DFT results

* wurtzite GaN (P63mc), Ca on Ga's site next to interstitial Ga, in its lowest form at each charge: HSE06 hybrid DFT (remark: not checked against measurements) transition level above the valence band top at a hydrostatic volume change of -1.5% (+2/0) 3.153 eV, transition level above the valence band top at a hydrostatic volume change of +1.5% (+2/0) 2.989 eV, transition level above the valence band top at -2% biaxial strain in the (001) plane (+2/0) 3.007 eV, transition level above the valence band top at +2% biaxial strain in the (001) plane (+2/0) 2.939 eV, transition level above the valence band top at -1% strain under uniaxial stress along [100] in the most favourable orientation (+2/0) 3.000 eV, transition level above the valence band top at +1% strain under uniaxial stress along [100] in the most favourable orientation (+2/0) 3.010 eV